First-principles data

When the Ru-Pd-Al compound RuPdAl2 (P4/mmm, tetragonal) is calculated with PBEsol+DMFT, the long-time d-shell moment in the paramagnet (maximum over sites) is 0.062 Bohr magnetons, the largest instantaneous d-electron local moment is 1.362 Bohr magnetons and the quasiparticle mass enhancement factor m*/mb is 1.065.